Computed values

(105)-oriented CeZnGe2 surface (I4/mmm) / RPBE / oxygen adsorption energy calculated with the RPBE functional: -1.82 eV / energy of adsorption of CO (GGA-RPBE): -0.95 eV / O adsorption energy minus CO adsorption energy (RPBE): -0.87 eV
CdAsS3 (C2/m) / r2SCAN+rVV10 / formation energy: -0.34 eV per atom